Within HSE06-D3//r²SCAN+rVV10, SiH3(NMe2) adsorbed on dried amorphous SiO2, with strained, exposed Si and 1.4 free OH per nm² (coverage 0.69 per nm², reacted: split into SiC2H8N (on O) and H (on Si), 1 Si-H bond opened) (remark: the same calculation in r2SCAN+rVV10 missed its lab check; one small patch, and a learned potential made the glass; the surface is metastable, as it has a lower form; other products may be lower) is found to have an energy of reactive adsorption from the gas phase, negative for exothermic adsorption of -3.44 eV.
Within rev-vdW-DF2, CH4 adsorbed on Si-terminated ZrSi2(021) (axes c < a < b) (remark: this method missed its lab check on binding energies) is found to have a harmonic ΔG$_{ads}$ at 200 °C, 10 Pa of 0.66 eV, a harmonic ΔG$_{ads}$ at 300 °C, 10 Pa of 0.80 eV and a harmonic ΔG$_{ads}$ at 400 °C, 10 Pa of 0.95 eV.
Within BEEF-vdW on rev-vdW-DF2 geometries, an ordered monolayer of the carboxylic acid C9H18O2 (R-COOH → RCOO* + H*, R = octyl, H* on a surface anion) on pristine (111) face of Cu$_2$O (4.84 molecules per nm², 3 per cell) (remark: this kind of calculation missed its lab check; such changes were mostly too negative; a non-stoichiometric surface may be more stable; not every molecule is bonded to the surface; protons moved, so the layer isn't quite the equation's product; includes a rearrangement of the surface) is found to have a ΔΦ (vacuum level shift, no band bending) of -1.40 eV.
a free-standing (-111) slab of monoclinic (P21/c) HfO$_2$ with 6 cation layers (bare, doped with 1 Al for Hf and 1 F for O per 44 Å² cell, dopants in the second cation layer) was studied in r²SCAN+rVV10 (remark: not checked against measurements), where its average effective coordination number (ECN) of aluminum atoms equals 5.1, its average Al–ligand distance in the first coordination shell equals 1.910 angstrom, its mean net atomic charge of Al from Bader analysis equals 2.52 e, its mean number of cations bound to F equals 3, its average F–ligand distance in the first coordination shell equals 2.240 angstrom and its mean net atomic charge of F from Bader analysis equals -0.82 e.
An interstitial H atom (H$_{\mathrm{i}}$) in rhombohedral LaAlO$_3$ (charge -1, atom: Al with 6 O at 1.90 to 1.91 Å, 4.7 Å from the defect) was studied in HSE06 ΔSCF on r²SCAN geometries (remark: such values missed their lab check, which had only other elements), where its binding-energy shift of the Al 2p photoemission peak from its position in the defect-free material equals -0.07 eV.
Within transition-state theory with Eckart tunneling on ωB97M-V//ωB97X-D3(BJ), the gas-phase ligand exchange PtF6 + AlCl3 → PtClF5 + AlCl2F (remark: not checked against measurements; in ωB97M-V at 300 °C it's limited by collisions, so only an upper bound; overstated, as the saddle lies below the reactants; the pair may be trapped as a complex; strong spin-orbit coupling is left out) is found to have a log10 of the reaction efficiency k/k$_{coll}$ at 100 °C in the high-pressure limit of 0.0, a log10 of the reaction efficiency k/k$_{coll}$ at 200 °C in the high-pressure limit of 0.0, a log10 of the reaction efficiency k/k$_{coll}$ at 300 °C in the high-pressure limit of 0.0 and a log10 of the reaction efficiency k/k$_{coll}$ at 400 °C in the high-pressure limit of 0.0.
CO(ads) on W(110) (1.14 nm² cell) was studied in RPBE//rev-vdW-DF2 (remark: a forced packing, past saturation), where its average adsorption energy per adsorbate at a coverage of 17.6 nm⁻² (negative if bound) equals -0.34 eV.
Zr$_2$Ir (#140) (r2SCAN structure) was studied in PBEsol + Boltzmann transport with a constant mean free path (remark: the same calculation in r2SCAN missed its lab check; the lattice has imaginary phonons at 295 K in one or more functionals; the mean Hall coefficient's sign depends on the scattering that is assumed), where its ordinary low-field Hall coefficient R$_H$ for B ∥ a at 295 K (negative for electrons) equals -0.415 ×10⁻¹⁰ m³/C, its R$_H$ (ordinary, B → 0, B ∥ c, T = 295 K, negative if electron-like) equals -2.00 ×10⁻¹⁰ m³/C and its ordinary R$_H$ at 295 K (low-field limit, directional average, negative if electron-like) equals -0.945 ×10⁻¹⁰ m³/C.
Within transition-state theory on r²SCAN+rVV10, the reaction Ta(NtBu)(NMe2)3 → C10H26N4Ta* + H* (by C-H scission; Ta(NtBu)(NMe2)3 = (tert-butylimido)tris(dimethylamido)tantalum) at a full inhibitor layer of aniline (bound by aniline → C6H6N* + ½ H2; 1.9 per nm²) on pristine Ru(0001) (1.57 nm² cell, gas at 10 Pa) (remark: not checked against measurements; with estimated vibrations) is found to have an Arrhenius parameter E$_a$ for the rate constant from the adsorbed state at 250 °C of 0.48 eV, a log10 of the frequency factor for reaction of the adsorbed molecule in s⁻¹ at 250 °C of 8.8, a decadic logarithm of the rate coefficient in s⁻¹ for reaction out of the adsorbed state at 250 °C of 4.2, a log10 of the back-reaction rate constant in s⁻¹ at 250 °C of 5.5 and a decadic logarithm of the reaction probability per incident molecule at 250 °C of -5.6.
the reaction RuCl3(OH)(g) + e⁻ → RuCl3⁺(g) + OH(g) + 2e⁻ was studied in PBE0-D3(BJ)//ωB97X-D3(BJ) (remark: not checked against measurements), where its minimum energy thermochemically required for the reaction at 0 K equals 11.99 eV.
Within PBEsol ΔSCF on r²SCAN geometries, an Au-on-Ga substitution (Au$_{\mathrm{Ga}}$) in wurtzite GaN (charge -2, atom: Ga with 4 N at 1.87 to 1.98 Å, 3.2 Å from the defect) (remark: such values missed their lab check, which had only other elements) is found to have a binding-energy shift of the Ga 2p photoemission peak from its position in the defect-free material of -0.95 eV.
Within RPBE-D3//r²SCAN+rVV10, MeCHO adsorbed on β-Si3N4(0001) with 6.0 NH2 and 6.0 NH per nm² (coverage 0.67 per nm², intact) (remark: not checked against measurements; at best metastable, as a reacted form is lower in r2SCAN+rVV10) is found to have an adsorption energy (negative if bound) of -0.41 eV.